Computed values

## net reaction W(C₆H₆)₂(gas) + 6 (CH₃)₂NNH₂(gas) → W(solid) + 6 CH₃NCH₂(gas) + 6 HCN(gas) + 6 CH₄(gas)
ωB97M-V with measured sublimation enthalpies results
remark: this method missed its lab check
reaction enthalpy at 298 K: -0.26 eV

## reaction NiCp(NO)(g) + 11/2 O2(g) → Ni(s) + 5 CO2(g) + 3/2 H2(g) + NO(g) + H2O(g)
ωB97M-V with measured sublimation enthalpies results
remark: this method missed its lab check
reaction enthalpy at 298 K: -24.25 eV

## the reaction Pt(CH3)3Cp(g) + 23 H2O2(g) → Pt(s) + 8 CO2(g) + 30 H2O(g)
CCSD(T) with measured sublimation enthalpies results
reaction enthalpy at 298 K: -78.10 eV

## the reaction TiCl4(g) + 2 SiH3CH3(g) → TiSi2(s) + 2 CH4(g) + 4 HCl(g)
CCSD(T) with measured sublimation enthalpies and rev-vdW-DF2's formation energy of the solid results
reaction enthalpy at 298 K: 1.57 eV

## the reaction Rh(CH2CHCH2)(CO)2(g) + 3 O2(g) → Rh(s) + 3 CO2(g) + 2 CO(g) + 5/2 H2(g)
ωB97M(2) with measured sublimation enthalpies results
remark: the same calculation in ωB97M-V missed its lab check
reaction enthalpy at 298 K: -12.02 eV

## reaction MoCp2Cl2(g) + 10/9 O3(g) → Mo(s) + 4/3 CpH(g) + 10/3 CO(g) + 2 HCl(g)
CCSD(T) with measured sublimation enthalpies results
reaction enthalpy at 298 K: -5.76 eV

## the reaction 2 NiCp(NO)(g) + 15/2 Al(CH3)2Cl(g) → Ni2Al3(s) + 2 AlCp(g) + 5/2 AlCl3(g) + 2 CO(g) + 3 H2(g) + N2(g) + 13 CH3(g)
ωB97M-V with measured sublimation enthalpies and rev-vdW-DF2's formation energy of the solid results
remark: this method missed its lab check
reaction enthalpy at 298 K: 17.76 eV

## reaction MoF5(g) + 17/4 SiH4(g) → MoSi2(s) + 1/4 SiF4(g) + 2 SiF2(g) + 17/2 H2(g)
ωB97M(2) with measured sublimation enthalpies and rev-vdW-DF2's formation energy of the solid results
remark: the same calculation in ωB97M-V missed its lab check
reaction enthalpy at 298 K: -5.77 eV